Calculated properties

Task: estimate the hybrid DFT (HSE06) result for the (100) surface of Sr4SbTe2Cl (I4/mmm) (16.3 Å film).
Answer: theoretical Eg (direct) 1.752 eV